r2SCAN+rVV10 shifted to the HSE06 gap predicts that the sodium copper indium telluride NaCuIn2Te4 (I-4) has a static refractive index n(0) of 2.84, an electronic contribution to the dielectric constant of 8.07, an index of refraction at 589 nm of 3.44, a long-wavelength birefringence of 0.041, a birefringence value (Δn) at λ = 589 nm of 0.134 and a threshold energy for direct absorption of 1 per micrometer of 1.37 eV.
r2SCAN+rVV10 shifted to the HSE06 gap gives TiP2S6 (Fdd2) a static refractive index n(0) of 2.48, an electronic contribution to the dielectric constant of 6.14, an index of refraction at 589 nm of 2.86, a long-wavelength birefringence of 0.287, a birefringence value (Δn) at λ = 589 nm of 0.520 and a threshold energy for direct absorption of 1 per micrometer of 2.36 eV.